With PBEsol, we obtain for a neutral interstitial C atom in nickel monosilicide (Pmmn) (Ni-rich case, periodic cell with 32 atoms) a ΔEf of 3.65 eV.